Calculated properties

1. Ba3Si2P4 in C2/c: r2SCAN + spin-orbit coupling SOC-corrected r2SCAN band gap 0.70 eV
2. MgHfIrIn in P4mm: DFT-r2SCAN Bader volume averaged over Mg sites 5.9 Å³, Bader volume averaged over Hf sites 14.3 Å³, Bader volume averaged over Ir sites 26.9 Å³, Bader volume averaged over In sites 28.2 Å³
3. tetragonal Ga2IrMgBa in P4/mmm, no. 123: DFT-r2SCAN L* value 72, CIELAB a* (+ red, − green) 0.00, yellowness (b*) -3, C*ab 3
4. triclinic TiIn2KCl6 in P-1, no. 2: r2SCAN+U+rVV10 net magnetization 0.10 Bohr magnetons per atom
5. triclinic GaTeSe2 in P1, no. 1: r2SCAN+rVV10 band gap pressure coefficient -76.8 meV/GPa, theoretical volume deformation potential of the band gap aV 1.56 eV, theoretical logarithmic volume derivative of the minimum direct bandgap 1.48 eV, bulk modulus under hydrostatic loading 20.3 GPa
6. rhombohedral AlCuRu2Sc4 in R-3m, no. 166: DFT-r2SCAN unscreened Drude ħω_p 4.30 eV, lowest bare plasma energy over all polarisations 4.14 eV, lowest plasmon excitation energy 13.86 eV, solar absorptance αs (opaque) 45 %, daylight transmission at 10 nm thickness 27 %, width of the hyperbolic region 0.00 eV
7. Tl3La2HoS6 in C2/m: r2SCAN+rVV10 electron effective mass at 6° from the normal to the bc plane 0.65 m0, electron effective mass along [010] 0.97 m0, effective electron mass at 6° to the c direction 1.8 m0
8. tetragonal AlGaZnTe4 in I-4, no. 82: DFT-HSE06 theoretical VBM–CBM gap 1.79 eV
9. orthorhombic Pd5Mg2Te in Pbam, no. 55: DFT-r2SCAN Bader volume averaged over Mg sites 5.6 Å³, Bader volume averaged over Pd sites 19.5 Å³, Bader volume averaged over Te sites 21.0 Å³
10. tetragonal CrGeIrO6 in P4_2nm, no. 102: r2SCAN+U E_hull 18 meV per atom, mass per unit volume 7.65 g/cm3, formation energy with SOC -1.693 eV per atom
11. CoPdTe4 in C2/m: r2SCAN+rVV10 occupation n_5p per Te atom 4.1, Te 5p-band center vs. EF (occupied states) -3.40 eV
12. orthorhombic UK2Cl5 in Pnma, no. 62: r2SCAN+U Bader volume averaged over K sites 21.0 Å³, Bader volume averaged over U sites 21.4 Å³, Bader volume averaged over Cl sites 32.5 Å³
13. tetragonal BiSnZn2Ba in P4/nmm, no. 129: r2SCAN+rVV10 Re(ε) at 633 nm 5.7, optical dielectric constant (imaginary part, 633 nm) 28
14. orthorhombic ZnYCsTe2Se in Cmcm, no. 63: r2SCAN+rVV10 E_hull 4 meV per atom, cohesive energy 3.85 eV per atom, mass per unit volume 5.23 g/cm3, formation energy with SOC -1.421 eV per atom
15. monoclinic SnS2O8 in P2_1/c, no. 14: DFT-r2SCAN elastic modulus c11 110 GPa, elastic modulus c12 26.4 GPa, elastic modulus c13 32.3 GPa, elastic modulus c22 123 GPa, elastic modulus c23 -4.8 GPa, elastic modulus c33 136 GPa
16. tetragonal Co2UGe2 in I4/mmm, no. 139: DFT-r2SCAN occupation n_4s per Ge atom 1.3, Ge 4s-band center vs. EF (occupied states) -9.34 eV, occupation n_4p per Ge atom 2.9, Ge 4p-band center vs. EF (occupied states) -3.50 eV